Simulation summary

compound, symmetry, theory, result
cubic Ca6Mg2Ir, #225, r²SCAN, V_zz at the Ca nucleus -2.33 ×10²¹ V/m²; η of the EFG at Ca 0.00; magnitude of C_Q(Ca) 2.30 MHz; max. NQR freq. (Ca) 0.493 MHz; V_zz at the Mg nucleus 0.00 ×10²¹ V/m²; V_zz at the Ir nucleus 0.00 ×10²¹ V/m²
RbCr5O8, C2/m, r²SCAN+U, hull distance 11 meV atom⁻¹; crystallographic density D_x 4.96 g/cc